Q: What does HSE12 give for BaSrBi4S12 in C2/m, monoclinic?
A: The calculated band gap E_g is 1.10 eV.

Q: What does hybrid DFT (HSE06) give for Cd3Zn2SeTe4 in Cm, monoclinic?
A: The calculated band gap E_g is 1.43 eV.

Task: estimate the r2SCAN+rVV10 result for the (11-20) surface of CaZnPH in P63mc (4.0 Å film).
Answer: calculated band gap E_g 2.31 eV

Q: What does r2SCAN+D3(BJ)-ATM+SOC give for a (11-20) slab of Y2BiTe in R-3m, rhombohedral (8.7 Å film)?
A: The calculated band gap E_g is 0.00 eV.